DFT results

crystal & space group & case & method & remark & result \\
\hline
Ag$_6$Au$_2$Li$_3$ & C2/m & - & PET-OMAD-S (machine-learned potential) & - & polycrystalline shear wave velocity 1.798 km/s; Debye characteristic temperature from elastic data 238.4 K \\
AgSn$_2$ & I4/mmm & neutral vacant Sn site, 27 atoms per supercell & BEEF-vdW & - & near-Fermi-level density of states (DOS, window half-width ≈ 0.4 eV) 0.417 states/eV per atom \\
CdGeInSe$_4$Tl & I222 & - & r2SCAN0 & - & volume per atom 27.5 Å3/atom \\
V3As2 & P4/m & - & r²SCAN & doubtful & near-Fermi-level density of states (DOS, window half-width ≈ 0.4 eV) 0.526 states/eV per atom; spin polarization near E$_F$ 14.28 %; maximum site-projected spin moment 1.929 μB \\
BiCd$_2$O$_6$Y & R3 & neutral vacant Cd site (site 1 of 2), 40 atoms per supercell & LDA & - & total spin moment per cell 1.997 μB; maximum site-projected spin moment 0.188 μB \\
IrRh$_3$ & - & (111) thin film, ≈11 Å thick, Ir → Sb substitution at the outermost Ir sites & HSE & - & near-Fermi-level density of states (DOS, window half-width ≈ 0.2 eV) 0.847 states/eV per atom \\
Cu$_4$Ni$_2$Y & - & (101) thin film, film thickness ~8 Å, plane indexed on the ordered lattice, Au replacing the outermost Cu atoms & r²SCAN & - & vacuum work function 4.87 eV \\
Ta2Mo2S3Se5 & P3m1 & - & SCAN & - & near-Fermi-level density of states (DOS, window half-width ≈ 0.4 eV) 0.358 states/eV per atom \\
Al2S2ClBr & Cm & - & DSH & - & calculated widest band gap in the vicinity of the Fermi level 5.889 eV; calculated E$_{LUMO}$ − E$_{HOMO}$ 5.889 eV \\
AlRuZr & P31m & neutral vacant Al site, 27-atom supercell, referenced to the pure elements & HSE & doubtful: it includes the strain energy of another functional's geometry & E$_f$ 3.02 eV \\
As$_4$Hf$_3$Ti(11-20) surface & P3m1 & film thickness 9.3 Å & r²SCAN & - & near-Fermi-level density of states (DOS, window half-width ≈ 0.2 eV) 0.546 states/eV per atom \\
Au$_7$Pd & Fm-3m & - & r2SCAN+rVV10+SOC & - & formation energy per atom -0.05 eV/atom \\
Ga$_3$Zr$_5$(101) surface & I4/mcm & film thickness 7.2 Å & HSE & doubtful: it includes the strain energy of another functional's geometry & specific surface energy 1.80 J/m^2 \\
Ba3SnN & P63/mmc & neutral Ba vacancy, 30-atom cell & r²SCAN & - & near-Fermi-level density of states (DOS, window half-width ≈ 0.4 eV) 0.921 states/eV per atom \\
L12 InNi$_3$ & - & Ge-on-In substitution, Ge doping level: 12.5% & MS-PBEl & - & near-Fermi-level density of states (DOS, window half-width ≈ 0.4 eV) 0.676 states/eV per atom; spin polarization near E$_F$ -43.70 %; total spin moment per cell 7.308 μB; maximum site-projected spin moment 0.361 μB \\
As$_2$KNaPd & Cmcm & - & evGW@r2SCAN & - & calculated band gap E$_g$ 0.90 eV \\